Compound, Case, Method, Zero-point correction to the activation barrier (from the adsorbed state) [eV], Zero-point correction to the transition-state energy (relative to the separated reactants) [eV], Zero-point correction to the adsorption energy before reaction [eV], Zero-point correction to the reaction energy (from the separated reactants to the separated products) [eV]
"Si(111), with one H on each top Si atom", "etch step (*Si)SiH2Cl + HCl(g) → *SiH + SiH2Cl2(g) (HCl breaking the last Si-Si back bond), 1.15 nm² cell", r²SCAN+rVV10, -0.04, -0.01, 0.03, 0.06